Computed values

| compound | system | method | remark | ε(0/-1) − E_VBM at -2% biaxial (001) strain [eV] |
|---|---|---|---|---|
| wurtzite gallium(III) nitride | Pd_Ga, minimum-energy configuration at every charge state | DFT-HSE06 | a doubtful electronic state; it may have changed its form; not checked against measurements | 1.948 |